Computed values

Task: estimate the harmonic transition-state theory on RPBE//rev-vdW-DF2 result for SiBr3CH3* dissociation into SiBr3* and CH3* on W(110) (remark: the path may rise further; only an estimate, as no saddle converged; further bonds break past the saddle).
Answer: log10 of the backward rate constant in s⁻¹ (300 °C, per site at unit coverages) -0.7 and log10 of the reaction probability per collision from the gas (300 °C) -7.6

Q: What does harmonic transition-state theory on optB88-vdW//rev-vdW-DF2 give for the reaction N2O* → NO* + N* on Mo(110) (remark: the same calculation in rev-vdW-DF2 missed its lab check on barriers; it probably has a faster way to split; only an estimate, as no saddle converged; a reactant or product has no intact minimum)?
A: The log10 of the backward rate constant in s⁻¹ (300 °C, per site at unit coverages) is -9.5.

Q: What does harmonic transition-state theory on optB88-vdW//rev-vdW-DF2 give for SiBrI2_ads → SiI2_ads + Br_ads on silicon-terminated tetragonal WSi2(112) (remark: the same calculation in rev-vdW-DF2 missed its lab check on barriers; a pose with a barely broken bond is lower; the saddle has no imaginary mode on a rigid slab)?
A: The log10 of the backward rate constant in s⁻¹ (300 °C, per site at unit coverages) is 6.6.

Task: estimate the harmonic transition-state theory on rev-vdW-DF2 result for P2(ads) → 2 P(ads) on mixed-terminated (Al/Rh) RhAl(110) (remark: this method missed its lab check on barriers).
Answer: log10 of the backward rate constant in s⁻¹ (300 °C, per site at unit coverages) 8.1

Q: What does harmonic transition-state theory on RPBE//rev-vdW-DF2 give for the reaction AlH2(iPr-amd)* → AlH(iPr-amd)* + H* on Al-terminated θ-CuAl2(001) (iPr-amd: N,N'-diisopropylacetamidinate)?
A: The log10 of the backward rate constant in s⁻¹ (300 °C, per site at unit coverages) is 13.1 and the log10 of the reaction probability per collision from the gas (300 °C) is -9.8.

Q: What does harmonic transition-state theory on RPBE//rev-vdW-DF2 give for the reaction Si2Cl6* → SiCl2SiCl3* + Cl* on Ni/Si-terminated NiSi(111)?
A: The log10 of the backward rate constant in s⁻¹ (300 °C, per site at unit coverages) is -6.5 and the log10 of the reaction probability per collision from the gas (300 °C) is -16.1.

Q: What does harmonic transition-state theory on r²SCAN+rVV10//rev-vdW-DF2 give for the reaction iPr-dad* → CH3CH(CH3)NCHCNCH(CH3)CH3* + H* on Co/Si-terminated CoSi(100) (iPr-dad: 1,4-diisopropyl-1,4-diazabutadiene) (remark: the same calculation in rev-vdW-DF2 missed its lab check on barriers; the slab's lower magnetic state isn't used)?
A: The log10 of the backward rate constant in s⁻¹ (300 °C, per site at unit coverages) is 6.5 and the log10 of the reaction probability per collision from the gas (300 °C) is 0.0.

Q: What does harmonic transition-state theory on r²SCAN+rVV10//rev-vdW-DF2 give for the reaction Ti(CH3)Cl3* → TiCl3* + CH3* on Si-terminated C49-TiSi2(021) (axes a < c < b) (remark: the same calculation in rev-vdW-DF2 missed its lab check on barriers; the surface itself rearranges; DFT didn't follow the whole path)?
A: The log10 of the backward rate constant in s⁻¹ (300 °C, per site at unit coverages) is -8.3.

Q: What does harmonic transition-state theory on r²SCAN+rVV10//rev-vdW-DF2 give for BO* → B* + O* on Al-terminated Al3Ti(110) (remark: the same calculation in rev-vdW-DF2 missed its lab check on barriers; the surface itself rearranges)?
A: The log10 of the backward rate constant in s⁻¹ (300 °C, per site at unit coverages) is 4.1.

Task: estimate the harmonic transition-state theory on RPBE//rev-vdW-DF2 result for the reaction Al(CH3CH(CH2)CH3)2(Cp)* → Al(CH3CH(CH2)CH3)2* + (Cp)* on Al-terminated γ-TiAl(110) (remark: no saddle was found on the path).
Answer: log10 of the backward rate constant in s⁻¹ (300 °C, per site at unit coverages) 3.8 and log10 of the reaction probability per collision from the gas (300 °C) -14.5

Q: What does harmonic transition-state theory on RPBE//rev-vdW-DF2 give for the formation of 2 H* from surface-bound H2 on the (0001) facet of Ru with C2H5 already adsorbed at an areal density of 3.9 nm⁻² (lateral cell area: 1.02 nm²)?
A: The log10 of the backward rate constant in s⁻¹ (300 °C, per site at unit coverages) is 6.5 and the log10 of the reaction probability per collision from the gas (300 °C, if the layer doesn't block it) is -1.3.

Q: What does harmonic transition-state theory on r²SCAN+rVV10//rev-vdW-DF2 give for HCO_ads → CH_ads + O_ads on silicon-terminated NbSi2(10-12) (remark: the same calculation in rev-vdW-DF2 missed its lab check on barriers; the surface itself rearranges)?
A: The log10 of the backward rate constant in s⁻¹ (300 °C, per site at unit coverages) is -7.2.

Task: estimate the harmonic transition-state theory on RPBE//rev-vdW-DF2 result for the reaction Rh(EtCp)(chd)* → Rh(EtCp)* + chd* on Rh(111) (chd: 1,3-cyclohexadiene) (remark: a much lower path may exist; DFT didn't follow the whole path).
Answer: log10 of the backward rate constant in s⁻¹ (300 °C, per site at unit coverages) -25.1 and log10 of the reaction probability per collision from the gas (300 °C) -33.4

Q: What does harmonic transition-state theory on optB88-vdW//rev-vdW-DF2 give for the reaction Pt(CH3)(CO)2* → Pt(CH3)(CO)* + CO* on Si-terminated PtSi(011) (axes b < a < c) (remark: the same calculation in rev-vdW-DF2 missed its lab check on barriers; a pose with a barely broken bond is lower)?
A: The log10 of the backward rate constant in s⁻¹ (300 °C, per site at unit coverages) is 10.2.

Task: estimate the harmonic transition-state theory on r²SCAN+rVV10//rev-vdW-DF2 result for the reaction H2* → 2 H* on N-terminated ε-TaN(10-11) (remark: the same calculation in rev-vdW-DF2 missed its lab check on barriers; it probably has a faster way to split; no saddle, as the path falls straight to the products; a reactant or product has no intact minimum).
Answer: log10 of the backward rate constant in s⁻¹ (300 °C, per site at unit coverages) 1.7

Q: What does harmonic transition-state theory on RPBE//rev-vdW-DF2 give for CN(ads) → C(ads) + N(ads) over Si-terminated CoSi2 (111) (remark: the surface itself rearranges; a much lower path may exist)?
A: The log10 of the backward rate constant in s⁻¹ (300 °C, per site at unit coverages) is 9.5.

Q: What does harmonic transition-state theory on optB88-vdW//rev-vdW-DF2 give for the decomposition of adsorbed cyclo[CH2CH2CH2CHCH] to adsorbed cyclo[CH2CH2CHCHCH] and adsorbed H on Si-terminated tetragonal MoSi2(112) (remark: the same calculation in rev-vdW-DF2 missed its lab check on barriers; the surface itself rearranges)?
A: The log10 of the backward rate constant in s⁻¹ (300 °C, per site at unit coverages) is 5.9.

Task: estimate the harmonic transition-state theory on rev-vdW-DF2 result for the decomposition of adsorbed Mo(HCl)(NH2)Cl to adsorbed Mo(NH2)Cl and HCl over the Mo/N-terminated (001) surface of β-Mo2N (remark: this method missed its lab check on barriers; the program warned about an electronic state; only an estimate, as no saddle converged).
Answer: log10 of the backward rate constant in s⁻¹ (300 °C, per site at unit coverages) 11.2

Q: What does harmonic transition-state theory on rev-vdW-DF2 give for the reaction AlH2(Me-amd)* → AlH(Me-amd)* + H* on Cu(111) (Me-amd: N,N'-dimethylacetamidinate) (remark: this method missed its lab check on barriers; no saddle, as the path falls straight to the products; a reactant or product has no intact minimum)?
A: The log10 of the backward rate constant in s⁻¹ (300 °C, per site at unit coverages) is 9.4.

Task: estimate the harmonic transition-state theory on rev-vdW-DF2 result for the reaction Si3H8* → SiH3SiHSiH3* + H* on Ni-terminated δ-Ni2Si(100) (axes b < a < c) (remark: this method missed its lab check on barriers; a bond is so stretched that an adsorbate may be little more than its pieces; the barrier may be too low, as DFT didn't follow the whole path; it probably has a faster way to split).
Answer: log10 of the backward rate constant in s⁻¹ (300 °C, per site at unit coverages) 2.7

Task: estimate the harmonic transition-state theory on rev-vdW-DF2 result for the dissociation of adsorbed CH3I into adsorbed CH3 and I on the Hf/N-terminated HfN(100) surface (remark: this method missed its lab check on barriers; the program warned about an electronic state; no saddle, as the path falls straight to the products; a reactant or product has no intact minimum).
Answer: log10 of the backward rate constant in s⁻¹ (300 °C, per site at unit coverages) -9.1

Q: What does harmonic transition-state theory on RPBE//rev-vdW-DF2 give for the reaction Al(N(CH3)2)2(iPr-amd)* → Al(N(CH3)2)2* + iPr-amd* on Al/Ni-terminated NiAl(110) (iPr-amd: N,N'-diisopropylacetamidinate) (remark: the barrier may be too low, as DFT didn't follow the whole path)?
A: The log10 of the backward rate constant in s⁻¹ (300 °C, per site at unit coverages) is 2.3 and the log10 of the reaction probability per collision from the gas (300 °C) is -23.8.

Q: What does harmonic transition-state theory on RPBE//rev-vdW-DF2 give for SiCl3CH3* dissociation to CH3* and SiCl3* on the Si termination of ZrSi2(021) (c < a < b setting)?
A: The log10 of the backward rate constant in s⁻¹ (300 °C, per site at unit coverages) is -11.1 and the log10 of the reaction probability per collision from the gas (300 °C) is -25.1.

Q: What does harmonic transition-state theory on optB88-vdW//rev-vdW-DF2 give for CH3C(CH2)(CH3)N* → CH3C(CH3)N* + CH2* on Si-terminated TaSi2(10-12) (remark: the same calculation in rev-vdW-DF2 missed its lab check on barriers; the surface itself rearranges; the barrier may be far too high, as the path may not begin at the reactant's lowest pose)?
A: The log10 of the backward rate constant in s⁻¹ (300 °C, per site at unit coverages) is 2.7.